Computed values

| Crystal | Case | Method | Remark | Result |
|---|---|---|---|---|
| 2×1-reconstructed Si(100) with each dimer atom terminated by one H | reaction Si-H* + Ni(iPr-amd)2 → Si-Ni(iPr-amd)* + HiPr-amd (ligand exchange on a hydrogen-ended surface; iPr-amd = N,N'-diisopropylacetamidinato), 1.18 nm² surface cell | RPBE//r2SCAN+rVV10 | not checked against measurements; a lower path may exist; a spin crossing wasn't calculated; crowded by its periodic images | activation barrier (from the adsorbed state) 1.93 eV; transition-state energy (relative to the separated reactants) 2.70 eV; reverse barrier (from the adsorbed products) 1.12 eV |
| germanium (100)-(2×1) whose dimers each hold one SH and one hydrogen, with all SH on the same side of the row | etch step (*Ge)2(*GeH)Ge(SH) + H2O(g) → (*Ge)2(*GeH)Ge(OH) + H2S(g) (H2O replacing SH), initial-state site: d(Ge–S) = 2.26 Å, d(Ge–Ge) = 2.45, 2.46, 2.50 Å, cell area 1.28 nm² | ωB97M-V//r2SCAN+rVV10 with a CCSD(T) cluster correction | r2SCAN+rVV10 missed its lab check on barriers | activation barrier (from the adsorbed state) 1.40 eV; transition-state energy (relative to the separated reactants) 1.01 eV; reverse barrier (from the adsorbed products) 0.76 eV |
| α-cristobalite SiO<sub>2</sub>(101) surface with 4.9 single silanol groups/nm² | reaction O-H* + SiCl4 + pyridine → O-SiCl3* + pyridine·HCl (first ligand exchange), 1.63 nm² supercell | HSE06-D3(BJ)//r2SCAN+rVV10 with a ωB97M-V cluster correction | r2SCAN+rVV10 missed its lab check on barriers | activation barrier (from the adsorbed state) 0.64 eV; transition-state energy (relative to the separated reactants) -0.74 eV; reverse barrier (from the adsorbed products) 1.48 eV; overall barrier (largest rise from any state to a later one, desorption included) 1.39 eV |
| β-Si<sub>3</sub>N<sub>4</sub>(0001) with NH<sub>2</sub> at 6.0 × 10¹⁴ cm⁻² and NH at 6.0 × 10¹⁴ cm⁻² | reaction N-H* + B(OEt)3 → N-B(OEt)2* + EtOH (first ligand exchange), 1.50 nm² supercell | rev-vdW-DF2//r2SCAN+rVV10 | r2SCAN+rVV10 missed its lab check on barriers | activation barrier (from the adsorbed state) 1.23 eV; transition-state energy (relative to the separated reactants) 0.55 eV; reverse barrier (from the adsorbed products) 0.90 eV; overall barrier (largest rise from any state to a later one, desorption included) 1.23 eV |